{"compound": "LiScCuAl", "space_group": "No. 216", "system": "same cell size and shape as LiScAuAl", "method": "rev-vdW-DF2", "mean density of states in a window of roughly ±0.2 eV centred on EF [states/eV per atom]": 0.185, "mean Fermi speed [10⁵ m/s]": 3.175}
{"compound": "TiPt2Se5Te", "space_group": "No. 8", "system": "P = 3 GPa", "method": "rVV10", "mean density of states in a window of roughly ±0.2 eV centred on EF [states/eV per atom]": 0.224}
{"compound": "NaRhBr6", "space_group": "No. 148", "method": "DFT-LDA", "mean density of states in a window of roughly ±0.2 eV centred on EF [states/eV per atom]": 0.934}
{"compound": "SrYAl2", "space_group": "No. 38", "system": "same cell size and shape as SrCaAl2", "method": "DFT-LDA", "mean density of states in a window of roughly ±0.2 eV centred on EF [states/eV per atom]": 0.705, "mean Fermi speed [10⁵ m/s]": 3.132}
{"compound": "Ba2Au", "space_group": "No. 139", "method": "DFT-LDA", "mean density of states in a window of roughly ±0.2 eV centred on EF [states/eV per atom]": 0.912, "mean Fermi speed [10⁵ m/s]": 4.036}
{"compound": "Sn3Si6C", "space_group": "No. 44", "method": "HSE03", "mean density of states in a window of roughly ±0.2 eV centred on EF [states/eV per atom]": 0.109}
{"compound": "Fe2Ga2S5", "space_group": "No. 164", "method": "rVV10", "remark": "not the ground state", "mean density of states in a window of roughly ±0.2 eV centred on EF [states/eV per atom]": 0.835, "spin polarization around the Fermi energy [%]": -64.00, "maximum site-projected spin moment [μ_B]": 3.241}
{"compound": "Hf5BN4", "space_group": "No. 87", "method": "r2SCAN+rVV10+SOC", "mean density of states in a window of roughly ±0.2 eV centred on EF [states/eV per atom]": 0.242}
{"compound": "IrWO5", "space_group": "No. 107", "method": "OFR2", "mean density of states in a window of roughly ±0.2 eV centred on EF [states/eV per atom]": 0.453, "spin polarization around the Fermi energy [%]": -46.92, "maximum site-projected spin moment [μ_B]": 1.263}
{"compound": "NbMo", "space_group": "No. 35", "method": "MS2", "mean density of states in a window of roughly ±0.2 eV centred on EF [states/eV per atom]": 0.680}
{"compound": "CdSnAsSb", "space_group": "No. 160", "system": "+3% uniaxial strain parallel to [0001]", "method": "PBEsol+D3(BJ)", "mean density of states in a window of roughly ±0.2 eV centred on EF [states/eV per atom]": 0.094, "E(ε) − E(0) [meV/atom]": 5.344, "uniaxial stress (+ tensile, − compressive) [GPa]": 1.977}
{"compound": "MgZr3", "space_group": "No. 187", "method": "HISS+SOC", "mean density of states in a window of roughly ±0.2 eV centred on EF [states/eV per atom]": 0.623, "mean Fermi speed [10⁵ m/s]": 3.664}
{"compound": "La3GaO", "space_group": "No. 221", "method": "DFT-LDA", "mean density of states in a window of roughly ±0.2 eV centred on EF [states/eV per atom]": 0.612, "VRH shear modulus G [GPa]": 39.65, "VRH-averaged elastic modulus E [GPa]": 102.2, "C11 [GPa]": 157.1, "C12 [GPa]": 42.40, "C44 [GPa]": 30.86}
{"compound": "MgIn3O", "space_group": "No. 221", "system": "same cell size and shape as MgY3O", "method": "GGA-PBEsol", "mean density of states in a window of roughly ±0.2 eV centred on EF [states/eV per atom]": 0.438}
{"compound": "Nb2Cu", "space_group": "No. 140", "method": "rMS-RPBEl", "mean density of states in a window of roughly ±0.2 eV centred on EF [states/eV per atom]": 0.868}
{"compound": "TaTi3Au2", "space_group": "Amm2", "method": "r²SCAN", "mean density of states in a window of roughly ±0.2 eV centred on EF [states/eV per atom]": 0.935}
{"compound": "TaRu3Si2", "space_group": "No. 123", "method": "r²SCAN", "mean density of states in a window of roughly ±0.2 eV centred on EF [states/eV per atom]": 0.526, "intraband plasma frequency ωp (isotropic average) [eV]": 5.735, "Drude plasma frequency for light polarized in the basal plane [eV]": 6.703, "Drude plasma energy ħω_p along the c axis [eV]": 2.968, "direction-averaged ρλ [10⁻¹⁶ Ω m²]": 9.290, "ρλ figure of merit for basal-plane transport [10⁻¹⁶ Ω m²]": 6.773}
{"compound": "MgV2Rh3", "space_group": "No. 123", "method": "r²SCAN", "mean density of states in a window of roughly ±0.2 eV centred on EF [states/eV per atom]": 1.074, "intraband plasma frequency ωp (isotropic average) [eV]": 4.901, "Drude plasma frequency for light polarized in the basal plane [eV]": 5.262, "Drude plasma energy ħω_p along the c axis [eV]": 4.083, "direction-averaged ρλ [10⁻¹⁶ Ω m²]": 8.082, "ρλ figure of merit for basal-plane transport [10⁻¹⁶ Ω m²]": 6.927}
{"compound": "Mg4AuAl", "space_group": "No. 97", "method": "DFT-LDA", "mean density of states in a window of roughly ±0.2 eV centred on EF [states/eV per atom]": 0.385}
{"compound": "SmOsGe3", "space_group": "No. 107", "system": "same cell size and shape as LaOsGe3", "method": "PBEsol+SOC", "mean density of states in a window of roughly ±0.2 eV centred on EF [states/eV per atom]": 1.967, "maximum site-projected spin moment [μ_B]": 5.328, "maximum absolute m_orb over all atomic sites [μ_B]": 2.041}
{"compound": "CuSbTe", "space_group": "No. 31", "system": "same cell size and shape as NiSbTe", "method": "r2SCAN+SOC", "mean density of states in a window of roughly ±0.2 eV centred on EF [states/eV per atom]": 0.380}
{"compound": "Sc2GaAl", "space_group": "No. 225", "method": "GGA-PBEsol", "mean density of states in a window of roughly ±0.2 eV centred on EF [states/eV per atom]": 0.437, "VRH shear modulus G [GPa]": 37.62, "VRH-averaged elastic modulus E [GPa]": 97.87, "C11 [GPa]": 94.93, "C12 [GPa]": 75.35, "C44 [GPa]": 84.15}
{"compound": "NiCuAl2", "space_group": "No. 156", "method": "rSCAN", "mean density of states in a window of roughly ±0.2 eV centred on EF [states/eV per atom]": 0.390, "mean Fermi speed [10⁵ m/s]": 5.880}
{"compound": "η-AuSn4", "space_group": "Ccce", "system": "+1.5% uniaxial strain along [100]", "method": "r2SCAN+rVV10", "mean density of states in a window of roughly ±0.2 eV centred on EF [states/eV per atom]": 0.413}